Computed values

r2SCAN meta-GGA predicts that the bound vacancy–nitrogen pair in Nb (Im-3m) (N in 6-fold Nb coordination) has a nearest N–Nb separation of 2.08 Å, a N distance to the closest unrelaxed Nb site (occupied sites only) of 1.57 Å and an off-centre distance of N from the nearest Nb vacancy site of 4.0 Å.